Task: estimate the rev-vdW-DF2 result for bond scission in cyclo[C(CH<sub>2</sub>CH<sub>3</sub>)(SiI<sub>3</sub>)CHCHCHCH]* giving (EtCp)* and SiI<sub>3</sub>* on the Ni-terminated (100) facet of δ-Ni<sub>2</sub>Si (cell edges b < a < c) (remark: not checked against measurements).
Answer: reaction energy for separately adsorbed reactants and products -2.39 eV

Q: What does rev-vdW-DF2//r²SCAN+rVV10 give for the reaction MoO2Cl2 → MoO2Cl* + Cl* at a full inhibitor layer of butanethiol (bound by BuSH → C4H9* + S* + ½ H2; 2.7 per nm²) on bare W(110) (1.48 nm² cell) (remark: not checked against measurements; the inhibitors move aside, over an unknown barrier)?
A: The ΔE<sub>rxn</sub> (separated reactants → adsorbed products) is -2.05 eV.

Task: estimate the optB88-vdW//r²SCAN+rVV10 result for the reaction Ru(tmm)(CO)3 → Ru(tmm)(CO)2* + CO* (Ru(tmm)(CO)3 = tricarbonyl(trimethylenemethane)ruthenium) at a full inhibitor layer of N,N-dimethylaniline (bound by PhNMe2 → C8H10N* + ½ H2; 1.9 per nm²) on bare Ru(0001) surface (1.57 nm² cell) (remark: not checked against measurements; the inhibitors move aside, over an unknown barrier).
Answer: ΔE<sub>rxn</sub> (separated reactants → adsorbed products) -0.96 eV

Task: estimate the r²SCAN+rVV10 result for the reaction O-H* + Mo(NtBu)2(NMe2)2 → O-Mo(NtBu)2(NMe2)* + HNMe2 (Mo(NtBu)2(NMe2)2 = bis(tert-butylimido)bis(dimethylamido)molybdenum) at a full inhibitor layer of bis(dimethylamino)dimethylsilane (bound by SiMe2(NMe2)2 + H* → SiC4H12N* + C2H7N; 1.8 per nm²) on a-Al<sub>2</sub>O<sub>3</sub> with a surface OH coverage of 7.2 per nm² (1.11 nm² cell) (remark: not checked against measurements; one patch of a glass that a learned potential made; the separated products may be too high; the slab has a lower form).
Answer: overall reaction energy, separated reactants to separated products 0.29 eV

Q: What does r²SCAN on r²SCAN+rVV10 geometries give for the reaction Hf-N + H2O → Hf-OH + H-N of one molecule with one Hf-N bond in amorphous phase of Hf<sub>2</sub>Si<sub>2</sub>O<sub>5</sub>N<sub>2</sub> (at one 2.12 Å bond picked as typical, with the attacked Hf bonded to 3 O and 2 N, and the leaving N to 1 Si and 2 Hf at angles of 99° and 135° to the bond) (remark: the same calculation in r2SCAN+rVV10 missed its lab check on reaction energies; a learned potential made the glass; other bonds change too; the search is unsure in glasses with a metal; the attacked bond doesn't fully break)?
A: The energy of the product minus that of the free molecule plus the empty glass is 0.44 eV.

Q: What does r²SCAN+rVV10 give for the reaction Si-O + HF → Si-F + H-O of one molecule with one Si-O bond in amorphous SiO2 with one OH group to six Si (modelled as Si36O75H6) (at one 1.62 Å bond picked as typical, with the attacked Si bonded to 4 O, and the leaving O to 2 Si at an angle of 131° to the bond) (remark: this method missed its lab check on reaction energies; the glass is a bond-switching model; the attacked bond doesn't fully break)?
A: The energy of the product minus that of the free molecule plus the empty glass is 0.13 eV.

Task: estimate the optB88-vdW//rev-vdW-DF2 result for CF<sub>2</sub>O* dissociation to CF<sub>2</sub>* + O* at the (211) surface of rhodium (remark: not checked against measurements).
Answer: reaction energy for separately adsorbed reactants and products -0.23 eV

Task: estimate the r²SCAN+rVV10//rev-vdW-DF2 result for CH<sub>3</sub>C(O)NCH* + O* -> CH<sub>3</sub>C(O)NC* + OH* on Cu (111) (remark: not checked against measurements).
Answer: reaction energy for separately adsorbed reactants and products -0.46 eV

Task: estimate the RPBE//rev-vdW-DF2 result for Si<sub>2</sub>H<sub>6</sub>(ads) → SiH<sub>3</sub>SiH<sub>2</sub>(ads) + H(ads) on Mo(110) at a N(CH<sub>3</sub>)<sub>2</sub> precoverage of 4.5 nm⁻² (1.12 nm² cell) (remark: not checked against measurements; it may split as it lands; the layer rearranges into a higher form than its reference, and a lower one may exist; an adsorbed state may be short-lived).
Answer: reaction energy for separately adsorbed reactants and products -1.01 eV

Q: What does optB88-vdW//rev-vdW-DF2 give for the reaction AlF* → Al* + F* on Al-terminated γ-TiAl(110) (remark: this method puts whole depositions too far uphill)?
A: The reaction energy for separately adsorbed reactants and products is 0.81 eV.

Q: What does RPBE//rev-vdW-DF2 give for the reaction CH<sub>3</sub>C(O)CHC(CH<sub>2</sub>)O(a) → CH<sub>3</sub>C(O)CHCCH<sub>2</sub>(a) + O(a) on PtSi(011), Si termination, b < a < c axis convention (remark: not checked against measurements; the surface itself rearranges)?
A: The reaction energy for separately adsorbed reactants and products is -0.22 eV.

Q: What does RPBE//rev-vdW-DF2 give for the reaction Ni(iPr-dad)* → Ni(CH3CH(CH3)NCHCHNC(CH3)CH3)* + H* on Ni/Si-terminated NiSi(111) (iPr-dad: 1,4-diisopropyl-1,4-diazabutadiene) (remark: this method puts whole depositions too far uphill)?
A: The reaction energy for separately adsorbed reactants and products is 0.19 eV.

Q: What does RPBE//rev-vdW-DF2 give for the transfer of one hydrogen atom from adsorbed MoO<sub>2</sub>(NH<sub>2</sub>) to the Mo/N-terminated β-Mo<sub>2</sub>N(001) surface to leave adsorbed MoO<sub>2</sub>(NH) (remark: this method puts whole depositions too far uphill)?
A: The reaction energy for separately adsorbed reactants and products is 0.21 eV.

Q: What does rev-vdW-DF2//r²SCAN+rVV10 give for the reaction N-H* + SiCl4 → N-SiCl3* + HCl on a-Si<sub>2</sub>N<sub>2</sub>O with NH<sub>2</sub>, OH and NH surface densities of 1.7, 3.4 and 3.4 nm⁻² (1.18 nm² cell) (remark: not checked against measurements; its edge-sharing tetrahedra may be unusually reactive; one patch of a glass that a learned potential made; the slab has a lower form)?
A: The overall reaction energy, separated reactants to separated products is -0.04 eV.

Q: What does HSE06-D3(BJ)//r²SCAN+rVV10 give for the reaction MoCl5 → MoCl4* + Cl* at a full inhibitor layer of aniline (bound by aniline + OH* → C6H6N* + H2O; 2.3 per nm²) on hydroxylated monoclinic ZrO2(-111), with 4.5 bridging OH per nm² (1.33 nm² cell) (remark: not checked against measurements; other bonds change too)?
A: The ΔE<sub>rxn</sub> (separated reactants → adsorbed products) is -2.34 eV.

Task: estimate the rev-vdW-DF2 result for the reaction CHNH* → CH* + NH* on Al-terminated θ-CuAl2(001) (remark: not checked against measurements).
Answer: reaction energy for separately adsorbed reactants and products -1.43 eV

Task: estimate the PBE0-D3(BJ) on r²SCAN+rVV10 geometries result for the reaction Si-O + HF → Si-F + H-O of one molecule with one Si-O bond in low-k organosilicate glass (SiCOH) with a 1:1 CH3:Si ratio (Si<sub>22</sub>C<sub>22</sub>O<sub>33</sub>H<sub>66</sub> supercell) (at one 1.64 Å bond picked for a low transition state, with the attacked Si bonded to 2 O and 2 C, and the leaving O to 2 Si at an angle of 137° to the bond) (remark: the same calculation in r2SCAN+rVV10 missed its lab check on reaction energies; the glass is a bond-switching model).
Answer: energy of the product minus that of the free molecule plus the empty glass -0.18 eV

Q: What does optB88-vdW//rev-vdW-DF2 give for TiI₄(ads) → TiI₃(ads) + I(ads) on Ti₅Si₃(0001) with mixed Si/Ti termination (remark: this method puts whole depositions too far uphill; its magnetic state may differ from rev-vdW-DF2's; the program warned about an electronic state)?
A: The reaction energy for separately adsorbed reactants and products is -2.14 eV.

Q: What does optB88-vdW//rev-vdW-DF2 give for CH<sub>2</sub>CHCHCH<sub>2</sub>O* dissociation to CH<sub>2</sub>CHCHCHO* + H* at the (211) surface of iridium (remark: not checked against measurements)?
A: The reaction energy for separately adsorbed reactants and products is -0.58 eV.

Task: estimate the r²SCAN+rVV10//rev-vdW-DF2 result for the reaction Al(C2H5)3Cl* + Ta(CH3)3Cl* → Ta(C2H5)(CH3)3Cl* + Al(C2H5)2Cl* on Al-terminated Al3Ta(110) (remark: this method puts whole depositions too far uphill).
Answer: reaction energy for separately adsorbed reactants and products 0.14 eV

Task: estimate the rev-vdW-DF2 result for C<sub>2</sub>H<sub>5</sub>* dissociation into CH<sub>3</sub>* and CH<sub>2</sub>* on the N/Ti-terminated TiN(100) surface (remark: not checked against measurements).
Answer: reaction energy for separately adsorbed reactants and products 1.28 eV

Task: estimate the r²SCAN+rVV10//rev-vdW-DF2 result for the dissociation of adsorbed SiCl<sub>2</sub>F into adsorbed SiCl<sub>2</sub> and adsorbed F on the Ru/Si-terminated (110) surface of CsCl-type RuSi (remark: not checked against measurements).
Answer: reaction energy for separately adsorbed reactants and products 0.88 eV

Q: What does RPBE//r²SCAN+rVV10 give for the etch step F2(g) → F (on 1 S) + F (on 3 Mo) (F2 breaking its F-F bond) on monolayer MoS2, with one top S in 16 missing (1.40 nm² cell) (remark: not checked against measurements)?
A: The product energy relative to the separated reactants is -3.78 eV.

Task: estimate the r²SCAN+rVV10//rev-vdW-DF2 result for the surface reaction SiClF<sub>3</sub>* → SiF<sub>3</sub>* + Cl* on the Si-terminated MnP-type RhSi(011) surface (axes b < a < c) (remark: not checked against measurements).
Answer: reaction energy for separately adsorbed reactants and products -1.30 eV

Q: What does r²SCAN+rVV10 give for the reaction Si-N + HF → Si-F + H-N of one molecule with one Si-N bond in amorphous phase of Si<sub>3</sub>N<sub>4</sub> (at one 1.74 Å bond picked as typical, with the attacked Si bonded to 4 N, and the leaving N to 3 Si at angles of 109° and 130° to the bond) (remark: this method missed its lab check on reaction energies; a learned potential made the glass; the molecule splits at another bond first; the attacked bond doesn't fully break)?
A: The energy of the product minus that of the free molecule plus the empty glass is 0.18 eV.

Q: What does HSE06-D3(BJ)//r²SCAN+rVV10 give for the reaction H* + H* → H2(g) (recombinative desorption; both atoms leave one Ge atom) with both atoms from the first of two neighbouring top atoms that aren't dimerised (GeH-H and GeH-H) on Ge(001)-(2×1)-H surface with the in-plane lattice strained −3.0% from its unstrained value (2.41 nm² cell) (remark: not checked against measurements)?
A: The energy of reaction to the separated products is 0.89 eV and the reaction energy with products still adsorbed is 1.01 eV.

Q: What does optB88-vdW//rev-vdW-DF2 give for the reaction CHCHCHC* → CCHCHC* + H* on Si-terminated NbSi2(10-12) (remark: not checked against measurements)?
A: The reaction energy for separately adsorbed reactants and products is 0.10 eV.

Q: What does r²SCAN+rVV10 give for the reaction P-O + H2O → P-OH + H-O of one molecule with one P-O bond in PSG with a 1:8 P:Si atomic ratio (modeled as Si<sub>32</sub>P<sub>4</sub>O<sub>74</sub>) (at one 1.57 Å bond picked as typical, with the attacked P bonded to 4 O, and the leaving O to 1 P and 1 Si at an angle of 132° to the bond) (remark: this method missed its lab check on reaction energies; the glass is a bond-switching model)?
A: The energy of the product minus that of the free molecule plus the empty glass is -0.03 eV.

Q: What does optB88-vdW//r²SCAN+rVV10 give for the reaction O-[C3H9Si]* + Ru(EtCp)2 → O-Ru(EtCp)* + [C3H9Si]EtCp (Ru(EtCp)2 = bis(ethylcyclopentadienyl)ruthenium) at a full inhibitor layer of (dimethylamino)trimethylsilane (bound by SiMe3(NMe2) + H* → SiC3H9* + C2H7N; 3.9 per nm²), less one molecule per cell, on a-Ta<sub>2</sub>O<sub>5</sub> with a surface OH coverage of 4.7 per nm² (1.27 nm² cell) (remark: not checked against measurements; one patch of a glass that a learned potential made; the slab has a lower form)?
A: The ΔE<sub>rxn</sub> (separated reactants → adsorbed products) is 1.65 eV and the overall reaction energy, separated reactants to separated products is 2.77 eV.

Task: estimate the rev-vdW-DF2 on r²SCAN+rVV10 geometries result for the reaction Si-N + HF → Si-F + H-N of one molecule with one Si-N bond in a-SiCN:H with 21 at.% H (modeled as Si<sub>46</sub>N<sub>32</sub>C<sub>26</sub>H<sub>28</sub>) (at one 1.73 Å bond picked as typical, with the attacked Si bonded to 2 N and 2 C, and the leaving N to 3 Si at angles of 121° and 122° to the bond) (remark: the same calculation in r2SCAN+rVV10 missed its lab check on reaction energies; the glass is a bond-switching model; this glass's gap and easiest reactions may be those of defects; the attacked bond doesn't fully break).
Answer: energy of the product minus that of the free molecule plus the empty glass 0.82 eV

Task: estimate the r²SCAN+rVV10 result for the reaction C4H10O3P* + H2O → BuPO3H2 + OH* at a full inhibitor layer of butylphosphonic acid (bound by BuPO3H2 + OH* → PC4H10O3* + H2O; 0.7 per nm²) on SiOCH, modeled as methylated amorphous SiO<sub>2</sub> with 2.8 Si-CH<sub>3</sub> and 1.4 OH per nm² (1.45 nm² cell) (remark: this method missed its lab check on layers' densities and losses; one patch of a glass that a learned potential made; the slab may have a lower form).
Answer: overall reaction energy, separated reactants to separated products 0.58 eV

Q: What does r²SCAN+rVV10 give for the reaction GeCl2(g) → GeCl2* (addition to dangling bonds; the Ge atom bridges the two sites) at the two atoms of one dimer (bare Si and bare Si) on hydrogen-passivated (2×1) reconstruction of the silicon (001) surface, outside the reaction site (2.36 nm² cell) (remark: not checked against measurements)?
A: The reaction energy from separated reactants to product is -1.91 eV.